[r²SCAN] TiIrO4, (110) film, about 9 Å thick ({100} on the underlying tetragonal axes), with S for the outermost O: density of states within about 0.2 eV of the Fermi level = 0.470 states/eV per atom
[GGA-PBEsol] TaAu5 (C2/m), (110) surface, 8.3 Å film: density of states within about 0.2 eV of the Fermi level = 0.539 states/eV per atom
[HSE] Ti3W2Zn, (110) film, thickness of about 9 Å, with substitution of the outermost Ti by Zr: density of states within about 0.2 eV of the Fermi level = 0.737 states/eV per atom
[HISS] TaNi2Te3 (P21/m, No. 11), sheet, 2 monolayers: density of states within about 0.2 eV of the Fermi level = 0.246 states/eV per atom
[HSE] YbAu2Si2, (100) film, thickness of about 11 Å, with substitution of the outermost Au by Pt (remark: doubtful): density of states within about 0.2 eV of the Fermi level = 0.342 states/eV per atom
[HSE] Au2InSn, (100) film, about 8 Å thick ({11-20} on the underlying hexagonal axes), with Ag for the outermost In: density of states within about 0.2 eV of the Fermi level = 0.288 states/eV per atom
[r²SCAN] Rh2AgZn3 (1 0 1) (P4/mmm, No. 123), slab thickness = 11.5 Å: density of states within about 0.2 eV of the Fermi level = 0.340 states/eV per atom
[GGA-PBEsol] InBi (indium bismuthide) (Pmmn, No. 59), (0 1 0) slab, slab thickness = 14.1 Å (remark: doubtful): density of states within about 0.2 eV of the Fermi level = 0.548 states/eV per atom